DFT results

reaction Si2Cl6* → 2 SiCl3* on Si-terminated CoSi2(111) precovered with 3.4 acac per nm², 1.49 nm² cell, acac: acetylacetonate / harmonic transition-state theory on r2SCAN+rVV10//rev-vdW-DF2 (remark: the same calculation in rev-vdW-DF2 missed its lab check on clean surfaces' barriers; the layer has a lower arrangement that the search missed; counts from the reactant's rearranged layer; the top may be too high, as its layer is in a higher form than the reactant's; the barrier may be too low, as DFT didn't follow the whole path; may be too fast, as any rise to the separated fragments isn't counted) / log10 of the reactive sticking probability at 300 °C, assuming no blocking by the layer: -21.7
reaction Mo((CH3)3CN)2Cl2* → Mo((CH3)3CN)Cl2* + (CH3)3CN* on Mo(110) precovered with 5.7 CH3 per nm², simulation cell of 1.75 nm² in the surface plane / harmonic transition-state theory on RPBE//rev-vdW-DF2 (remark: the barrier may be too high, as the path starts above the reactants' lowest state; may be too fast, as any rise to the separated fragments isn't counted) / log10 of the reactive sticking probability at 300 °C, assuming no blocking by the layer: -36.4
Al(CH3)2Cl(a) → Al(CH3)2(a) + Cl(a) on Al-terminated Al3Ti(110) predosed to a coverage of 6.4 I atoms/nm², simulation cell of 1.4 nm² in the surface plane / harmonic transition-state theory on optB88-vdW//rev-vdW-DF2 (remark: the same calculation in rev-vdW-DF2 missed its lab check on clean surfaces' barriers; the layer has a lower arrangement that the search missed; the saddle has no imaginary mode on a rigid slab; the surface itself rearranges; counts from the reactant's rearranged layer; the top may be too high, as its layer is in a higher form than the reactant's; may be too fast, as any rise to the separated fragments isn't counted) / log10 of the reactive sticking probability at 300 °C, assuming no blocking by the layer: -7.5
the reaction Ir(acac)(CO)2* → Ir(acac)(CO)* + CO* on Ir(111) precovered with 5.0 C2H5 per nm², 1.61 nm² cell, acac: acetylacetonate / harmonic transition-state theory on RPBE//rev-vdW-DF2 (remark: may be too fast, as any rise to the separated fragments isn't counted) / log10 of the reactive sticking probability at 300 °C, assuming no blocking by the layer: -24.4